| Formula | Space group | System | Method | Result |
|---|---|---|---|---|
| Ti2AlC | P63/mmc | Be migration by the vacancy mechanism, on Al's site, paired with a vacancy of Al | r²SCAN | beryllium Bader net charge in the minimum-energy state -0.69 e; m_Be, lowest-energy state 0 μ_B; ground-state relaxation volume -3.3 Å^3; shortest Be–Ti interatomic distance in the most stable configuration 2.77 Å; shortest Be–Al interatomic distance in the most stable configuration 2.77 Å |
| 4H-SiC | P63mc | Be on Si's site next to interstitial F, 4H polytype, charge -1, on the Si site with 4 C at 1.89 to 1.90 Å, atom: Be with 1 F at 1.54 Å and 3 C at 1.80 to 1.87 Å, part of the defect | r²SCAN | ground-state q_Bader(Be) 1.65 e |
| zinc-blende gallium arsenide | F4̄3m, no. 216 | (Liᵢ + Be_Ga) complex, charge 0, atom: Be with 4 As at 2.24 to 2.35 Å and 1 Li at 2.41 Å, part of the defect | r²SCAN | ground-state q_Bader(Be) 1.52 e |
| RuSi | Pm-3m | Be migration by the vacancy mechanism, on Ru's site, paired with a vacancy of Ru | r²SCAN | Bader atomic charge of beryllium in the transition-state configuration 1.53 e; Be magnetic moment at the saddle point 0 μ_B; saddle-point relaxation volume 0.2 Å^3; closest Be-Si contact in the saddle-point configuration 2.20 Å; closest Be-Ru contact in the saddle-point configuration 2.51 Å |